Simulation summary

Within transition-state theory with Eckart tunneling on ωB97M-V//ωB97X-D3(BJ), the gas-phase ligand-exchange reaction Ti(CH3)Cl3 + Zn(C2H5)2 → Ti(C2H5)Cl3 + Zn(C2H5)(CH3) (remark: not checked against measurements; a lower saddle may exist) is found to have a log₁₀ reaction probability per collision (100 °C, high-pressure limit) of -10.3, a log₁₀ reaction probability per collision (200 °C, high-pressure limit) of -9.6, a log₁₀ reaction probability per collision (300 °C, high-pressure limit) of -9.1 and a log₁₀ reaction probability per collision (400 °C, high-pressure limit) of -8.7.
the reaction CoH(PF3)4* → Co(PF3)4* + H* on Co/Si-terminated CoSi(100) precovered with 5.1 P per nm² (1.56 nm² cell) was studied in harmonic transition-state theory on r2SCAN+rVV10//rev-vdW-DF2 (remark: the same calculation in rev-vdW-DF2 missed its lab check on clean surfaces' barriers; the slab's lower magnetic state isn't used), where its decadic logarithm of the forward rate coefficient in s⁻¹ at 200 °C equals 2.0, its decadic logarithm of the forward rate coefficient in s⁻¹ at 300 °C equals 3.9, its decadic logarithm of the forward rate coefficient in s⁻¹ at 400 °C equals 5.2 and its log10 of the reactive sticking coefficient at 300 °C equals -8.8.
Nb on Hf's site next to interstitial F in monoclinic HfO2 in P21/c (charge +1, spin 1/2, about C1 symmetry, nucleus: Hf with 7 O at 2.04 to 2.24 Å, 4.23 Å from the atom with the most spin) was studied in r2SCAN on HSE06 geometries (remark: the isotropic part lacks core polarization), where its isotropic hyperfine coupling constant of ¹⁷⁷Hf equals 10.9 MHz and its ¹⁷⁷Hf anisotropic hyperfine parameter b (A∥ = a + 2b) equals 2.56 MHz.
a 2-atom In cluster on bare CoSi2(111), ending in a Si-Co-Si trilayer (most favorable adsorption geometry found, cluster unreacted with the surface) was studied in r2SCAN+rVV10 (remark: this method missed its lab check), where its Eb = [n E_adatom/slab − E_cluster/slab − (n − 1) E_slab]/n equals -0.10 eV, its adatom detachment energy (one atom, final state an isolated adatom) equals -0.21 eV and its cohesive energy per atom of the adsorbed cluster, including its bonding to the surface, vs. free atoms (positive = bound) equals 3.36 eV.